Sr3PdSn3Bi2 (space group P-62m) was studied in r²SCAN+rVV10, where its Fermi-level DOS projected onto Sr 4d orbitals (per eV per Sr atom) equals 0.28, its Fermi-level DOS projected onto Pd 4d orbitals (per eV per Pd atom) equals 0.31, its Fermi-level DOS projected onto Sn 5s orbitals (per eV per Sn atom) equals 0.090, its Fermi-level DOS projected onto Sn 5p orbitals (per eV per Sn atom) equals 0.49, its Fermi-level DOS projected onto Bi 6s orbitals (per eV per Bi atom) equals 0.040 and its Fermi-level DOS projected onto Bi 6p orbitals (per eV per Bi atom) equals 0.36.
Within r²SCAN, RbFeOsP2 (space group I-4m2) is found to have a P 3p orbital occupancy per atom of 3.8 and a centroid of the occupied P 3p PDOS (E_F = 0) of -3.88 eV.
Within r²SCAN, VSbO5 (space group C2/c) is found to have an average QTAIM charge of V of 2.33 e, an average QTAIM charge of Sb of 3.18 e and an average QTAIM charge of O of -1.10 e.
Within r²SCAN+rVV10, Pa2InSb3 (space group P-4m2) is found to have a volume of 26.8 Å3/atom.